Calculations on the hafnium platinum silicide HfPtSi (space group #216) (under 7.5 GPa pressure) with DFT-PBEsol (remark: without LO-TO splitting) yield a top zone-centre optical mode of 285 cm⁻¹.
With DFT-r2SCAN, we obtain for rocksalt scandium nitride (+3% biaxial strain parallel to (110)) a density ρ of 4.104 g/cm³, an average nearest-neighbour interatomic distance of 2.270 Å, a shortest center-to-vertex distance in the Sc coordination polyhedron of 2.270 Å, a distance from Sc to its farthest first-shell neighbor of 2.317 Å and a lattice strain perpendicular to the (110) planes of -1.171 %. Experimentally, unstrained ScN (cubic, Fm-3m) has a density of 4.21 g/cm³ (theoretical density).
With DFT-PBEsol, we obtain for TiSi2C3 (space group #186) (+2% uniaxial strain parallel to [0001]) (remark: without LO-TO splitting) a top zone-centre optical mode of 827 cm⁻¹.
With DFT-HSE06, we obtain for intermetallic HfPt2Zn (space group #123) a lowest optical phonon frequency at Γ (imaginary shown as negative) of 70.92 cm⁻¹.
With r2SCAN+D3(BJ), we obtain for CdInSbTe (space group #160) a calculated bandgap energy of 0.46 eV.
Calculations on MgSnN2 (magnesium tin nitride) (space group #8) with DFT-r2SCAN (remark: doubtful) yield an ε∞ (isotropic average) of 5.916 and a long-wavelength index of refraction (isotropic average) of 2.432.
Calculations on CsRbK2ZnAs2 (space group #160) with SCAN+rVV10 yield a mh* (harmonic average over directions) of 1.534 m₀.
With DFT (LDA), we obtain for the yttrium zinc germanide YZn2Ge (space group #38) a density of electronic states g(E) within roughly 0.2 eV on either side of the Fermi level of 0.350 states/eV per atom.
Calculations on the cesium lead indium chloride CsPbInCl6 (space group #149) (-1.6% uniaxial strain parallel to [11-20]) with DFT-HSE06 yield a density ρ of 3.267 g/cm³, an average nearest-neighbour interatomic distance of 2.687 Å, a shortest center-to-vertex distance in the Pb coordination polyhedron of 2.892 Å, a distance from Pb to its farthest first-shell neighbor of 2.919 Å and a ⟨ε⊥⟩ of 0.693 %.
Calculations on the indium gallium aluminum arsenide InGa2Al2As5 (space group #119) (+3% uniaxial strain parallel to [110]) with DFT-PBEsol yield an E_strain of 4.691 meV/atom and an axial stress under uniaxial loading (tensile positive) of 2.172 GPa.
With DFT-PBEsol, we obtain for the iridium silicide IrSi2 (space group #189) an E_form of -0.34 eV per atom.
With DFT-r2SCAN, we obtain for intermetallic CaCdCu (space group #129) an E_form of -0.13 eV per atom.
With BEEF-vdW, we obtain for the cobalt ruthenium palladium silicide Co3RuPd4Si4 (space group #121) (remark: doubtful: it includes the strain energy of another functional's geometry) an E_form of -0.44 eV per atom.
With DFT-PBEsol, we obtain for In2Al2PAs3 (space group P-4m2) (+2% biaxial strain in the (110) plane) a lowest optical phonon frequency at Γ (imaginary shown as negative) of 54.99 cm⁻¹.
Calculations on SnPt2S4Se2 (space group #156) with rVV10 yield a Voigt–Reuss–Hill shear modulus of 26.82 GPa, a Young's modulus E in the Hill approximation of 67.60 GPa, an elastic tensor component C11 of 152.9 GPa, an elastic tensor component C12 of 46.59 GPa and an elastic tensor component C13 of 26.40 GPa.
With DFT-HSE06, we obtain for Sr2ScAuO6 (space group Fm-3m) (remark: doubtful) an effective mass of electrons of 0.54 m₀.
With DFT-r2SCAN, we obtain for Ag3LiS2 (space group R-3m) (remark: doubtful: it relaxed to a cell whose proportions differ from the given one's by over 8%) a lowest optical phonon frequency at Γ (imaginary shown as negative) of -100.5 cm⁻¹, an ε∞ (isotropic average) of 4.822, a long-wavelength index of refraction (isotropic average) of 2.196 and an optical birefringence (extraordinary minus ordinary) of -0.234.
With DFT-PBEsol, we obtain for intermetallic LaYAuZn (space group #216) (remark: without LO-TO splitting) a top zone-centre optical mode of 130 cm⁻¹.
Calculations on CaSnSSe (space group #25) with DFT-PBEsol yield a Voigt–Reuss–Hill shear modulus of 28.00 GPa, a Young's modulus E in the Hill approximation of 70.70 GPa, a ν (Hill average) of 0.262, a longitudinal sound velocity vl (polycrystalline) of 4.369 km/s, a transverse sound velocity vt of the polycrystalline aggregate of 2.480 km/s and an elastic Debye temperature θD of 282.2 K.
With optPBE-vdW, we obtain for KNa2AsS4 (space group #121) a calculated bandgap energy of 1.84 eV.
With DFT-PBEsol, we obtain for the strontium tungsten oxide SrW2O6 (space group #12) a calculated bandgap energy of 1.29 eV.
Calculations on intermetallic Ta2Zr2Ru (space group #139) with r2SCAN-L yield a density of electronic states g(E) within roughly 0.2 eV on either side of the Fermi level of 1.022 states/eV per atom.
With DFT-PBEsol, we obtain for intermetallic TiPtPd (space group #129) a density of electronic states g(E) within roughly 0.2 eV on either side of the Fermi level of 0.610 states/eV per atom.
With DFT-r2SCAN, we obtain for Li2CdSnTe4 (space group I-42m) (remark: doubtful: two programs disagree under PBEsol) a unit-cell parameter c of 12.93 Å.